First-principles data

Task: estimate the MACE-MPA-0 (machine-learned potential) result for a neutral Co vacancy in UCo2Si2 (space group Fmmm) (30-atom cell, from the pure elements).
Answer: formation energy 1.45 eV

Q: What does PET-MAD-S 1.6 (machine-learned potential) give for neutral V<sub>Pd</sub> in intermetallic La<sub>2</sub>Pd<sub>2</sub>Au<sub>3</sub> (space group C2/m) (28-atom cell, from the pure elements)?
A: The formation energy is 0.97 eV.

Q: What does vdW-DF2 give for neutral V<sub>Al</sub> (site 8 of 9) in intermetallic Pt<sub>4</sub>NiCuAl<sub>9</sub> (space group Cm) (45-atom cell, from the pure elements) (remark: doubtful: it includes the strain energy of another functional's geometry)?
A: The formation energy is 0.84 eV.

Q: What does MACE-MPA-0+D3(BJ) (machine-learned potential) give for neutral Ca<sub>i</sub> in Ca<sub>4</sub>MgS<sub>5</sub> (calcium magnesium sulfide) (space group Immm) (30-atom cell, from the pure elements)?
A: The formation energy is 1.11 eV.